Simulation summary

amorphous In-Zn oxide (In:Zn = 1:2), Zn atom (with a share of the trapped electrons; neighbours O at 1.95, 1.96 and 2.01 Å; nearest metal In at 2.65 Å; 2.09 Å from the defect) at an O vacancy (charge 0; the missing O was bonded to 2 In and 2 Zn; nearest metals In at 1.7 Å, Zn at 2.1 Å, Zn at 2.4 Å, In at 2.6 Å and Zn at 3.2 Å) by r²SCAN ΔSCF (remark: not checked against measurements; a learned potential made the glass; it may ionize in a larger cell) → ΔE_B(Zn 2p) with respect to the pristine-film Zn average -0.17 eV
a-InZnO (In:Zn = 2:1), Zn atom (neighbours O at 1.87, 1.98, 2.08 and 2.11 Å; nearest metal Zn at 2.71 Å), defect-free quenched configuration #6 by r²SCAN ΔSCF (remark: not checked against measurements; a learned potential made the glass) → ΔE_B(Zn 2p) with respect to the pristine-film Zn average 0.23 eV
a-InZnO (In:Zn = 1:1), Zn atom (neighbours O at 1.92, 1.96, 2.00 and 2.07 Å; nearest metal Zn at 2.81 Å), defect-free quenched configuration #5 by r²SCAN ΔSCF (remark: not checked against measurements; a learned potential made the glass) → ΔE_B(Zn 2p) with respect to the pristine-film Zn average -0.17 eV
a-InGaZnO₄ (cooling rate 270 K/ps), metal atom (of those within 4 Å) whose 1s level changes most at interstitial H (charge +1) by HSE06 ΔSCF on r²SCAN geometries (remark: not checked against measurements; a learned potential made the glass; without the cell's charged background, about 0.2 eV higher per unit of positive charge; some sites include a lasting rearrangement of the glass) → minimum Zn 2p core-level binding-energy shift over 13 Zn sites (relative to the Zn mean in the defect-free film) -0.05 eV, maximum ΔE_B(Zn 2p) over 13 Zn-occupied sites, referenced to the mean for Zn in the defect-free film 1.16 eV, Zn 2p ⟨ΔE_b⟩ over the 8 sites with bonds to 4 O (zero at the mean Zn binding energy of the film without defects) 0.31 eV
amorphous 2:1:3 indium-gallium-zinc oxide, Zn atom (neighbours O at 1.91, 1.92, 2.11 and 2.13 Å; nearest metal Ga at 2.88 Å; 3.93 Å from the defect) at an O vacancy (charge +2; the missing O was bonded to 1 In, 1 Ga and 2 Zn; nearest metals Zn at 2.2 Å, Ga at 2.3 Å, Zn at 2.4 Å, In at 2.6 Å and Zn at 3.4 Å) by HSE06 ΔSCF on r²SCAN geometries (remark: not checked against measurements; a learned potential made the glass; without the cell's charged background, about 0.2 eV higher per unit of positive charge) → ΔE_B(Zn 2p) with respect to the pristine-film Zn average 0.11 eV
a-InZnO (In:Zn = 1:5), Zn atom (neighbours O at 1.97, 1.98 and 1.99 Å; H at 1.66 Å; nearest metal Zn at 2.80 Å; 1.66 Å from the defect) at interstitial H (charge -1; as H on metal; nearest metals Zn at 1.7 Å, Zn at 1.7 Å, Zn at 2.9 Å, Zn at 3.1 Å and Zn at 3.2 Å) by r²SCAN ΔSCF (remark: not checked against measurements; a learned potential made the glass; usually not the lowest form at this charge; without the cell's charged background, about 0.2 eV higher per unit of positive charge) → ΔE_B(Zn 2p) with respect to the pristine-film Zn average 0.02 eV
zincblende zinc sulphide (space group F4̄3m, cubic), Sn-for-Zn substitution (SnZn), charge +2, atom: Zn with 4 S at 2.30 to 2.44 Å, 3.9 Å from the defect by r²SCAN ΔSCF (remark: such values missed their lab check, which had only other elements) → Zn 2p BE shift vs. pristine crystal 0.85 eV, initial-state term of ΔE_B(Zn 2p) (defective minus perfect crystal) 0.87 eV, final-state term of the Zn 2p CLS (referenced to the defect-free bulk) -0.02 eV
a-InZnO (In:Zn = 1:3), Zn atom (with a share of the trapped electrons; neighbours O at 1.97, 2.19 and 2.20 Å; nearest metal Zn at 2.45 Å; 2.84 Å from the defect) at interstitial H (charge -1; as a hydroxyl; nearest metals Zn at 2.5 Å, Zn at 2.6 Å, Zn at 2.7 Å, Zn at 2.7 Å and Zn at 2.8 Å) by r²SCAN ΔSCF (remark: not checked against measurements; a learned potential made the glass; it may ionize in a larger cell; metals trap two of the electrons, and in HSE06 such forms are almost never as stable as charge +1; includes a lasting rearrangement of the glass; without the cell's charged background, about 0.2 eV higher per unit of positive charge) → ΔE_B(Zn 2p) with respect to the pristine-film Zn average 0.44 eV
amorphous In-Ga-Zn oxide (In:Ga:Zn = 1:3:6), Zn atom (neighbours O at 1.81, 1.89 and 2.01 Å; nearest metal Zn at 2.70 Å; 2.38 Å from the defect) at an O vacancy (charge +2; the missing O was bonded to 4 Zn; nearest metals Zn at 2.4 Å, Zn at 2.8 Å, Zn at 3.0 Å, Zn at 3.1 Å and Ga at 3.6 Å) by HSE06 ΔSCF on r²SCAN geometries (remark: not checked against measurements; a learned potential made the glass; includes a lasting rearrangement of the glass; without the cell's charged background, about 0.2 eV higher per unit of positive charge) → ΔE_B(Zn 2p) with respect to the pristine-film Zn average 1.42 eV
a-GaZnO (Ga:Zn = 1:1), Zn atom (with a share of the trapped electrons; neighbours O at 1.90, 2.03 and 2.11 Å; nearest metal Ga at 2.43 Å; 2.58 Å from the defect) at an O vacancy holding one H (charge -1; as H on metal; the missing O was bonded to 1 Ga and 3 Zn; nearest metals Zn at 1.7 Å, Zn at 1.9 Å, Ga at 2.2 Å, Zn at 2.6 Å and Ga at 3.2 Å) by LAK ΔSCF on r²SCAN geometries (remark: not checked against measurements; a learned potential made the glass; metals trap two of the electrons; without the cell's charged background, about 0.2 eV higher per unit of positive charge) → ΔE_B(Zn 2p) with respect to the pristine-film Zn average 0.04 eV
a-GaZnO (Ga:Zn = 1:5), Zn atom (neighbours O at 1.91, 1.97, 2.02 and 2.16 Å; nearest metal Zn at 2.77 Å), defect-free quenched configuration #3 by HSE06 ΔSCF on r²SCAN geometries (remark: not checked against measurements; a learned potential made the glass) → ΔE_B(Zn 2p) with respect to the pristine-film Zn average -0.29 eV
amorphous 1:4:1 indium-gallium-zinc oxide, Zn atom (with a share of the trapped electrons; neighbours O at 2.02, 2.04 and 2.04 Å; nearest metal In at 2.57 Å; 2.3 Å from the defect) at interstitial H (charge -1; as a hydroxyl; nearest metals Zn at 2.3 Å, Ga at 2.3 Å, In at 2.5 Å, Ga at 2.8 Å and Ga at 3.0 Å) by LAK ΔSCF on r²SCAN geometries (remark: not checked against measurements; a learned potential made the glass; metals trap two of the electrons, and in HSE06 such forms are almost never as stable as charge +1; without the cell's charged background, about 0.2 eV higher per unit of positive charge) → ΔE_B(Zn 2p) with respect to the pristine-film Zn average 0.04 eV
amorphous 5:1:3 indium-gallium-zinc oxide, Zn atom (with a share of the trapped electrons; neighbours O at 1.95, 1.99 and 2.05 Å; nearest metal In at 2.54 Å; 4.71 Å from the defect) at interstitial H (charge -1; as a hydroxyl; nearest metals Zn at 2.3 Å, In at 2.6 Å, Ga at 2.8 Å, In at 2.9 Å and Zn at 3.0 Å) by LAK ΔSCF on r²SCAN geometries (remark: not checked against measurements; a learned potential made the glass; it may ionize in a larger cell; metals trap two of the electrons, and in HSE06 such forms are almost never as stable as charge +1; without the cell's charged background, about 0.2 eV higher per unit of positive charge) → ΔE_B(Zn 2p) with respect to the pristine-film Zn average -0.16 eV
a-GaZnO (Ga:Zn = 2:1), Zn atom (neighbours O at 1.93, 1.96 and 2.00 Å; H at 1.65 Å; nearest metal Ga at 2.81 Å; 1.65 Å from the defect) at interstitial H (charge -1; as H on metal; nearest metals Zn at 1.7 Å, Ga at 1.7 Å, Ga at 2.8 Å, Ga at 3.0 Å and Ga at 3.4 Å) by HSE06 ΔSCF on r²SCAN geometries (remark: not checked against measurements; a learned potential made the glass; usually not the lowest form at this charge; without the cell's charged background, about 0.2 eV higher per unit of positive charge) → ΔE_B(Zn 2p) with respect to the pristine-film Zn average 0.77 eV
amorphous In-Ga-Zn oxide (In:Ga:Zn = 5:1:6), Zn atom (neighbours O at 1.83, 1.90 and 1.91 Å; nearest metal Ga at 2.82 Å; 2.56 Å from the defect) at an O vacancy (charge +2; the missing O was bonded to 4 Zn; nearest metals Zn at 2.5 Å, Zn at 2.6 Å, Zn at 2.6 Å, Zn at 2.9 Å and Zn at 3.0 Å) by HSE06 ΔSCF on r²SCAN geometries (remark: not checked against measurements; a learned potential made the glass; without the cell's charged background, about 0.2 eV higher per unit of positive charge) → ΔE_B(Zn 2p) with respect to the pristine-film Zn average 0.71 eV
a-GaZnO (Ga:Zn = 1:2), Zn atom (neighbours O at 1.89, 1.90 and 1.95 Å; nearest metal Zn at 2.83 Å; 2.84 Å from the defect) at an O vacancy (charge +2; the missing O was bonded to 4 Zn; nearest metals Zn at 2.2 Å, Zn at 2.6 Å, Zn at 2.8 Å, Ga at 3.1 Å and Zn at 3.3 Å) by r²SCAN ΔSCF (remark: not checked against measurements; a learned potential made the glass; includes a lasting rearrangement of the glass; without the cell's charged background, about 0.2 eV higher per unit of positive charge) → ΔE_B(Zn 2p) with respect to the pristine-film Zn average 0.27 eV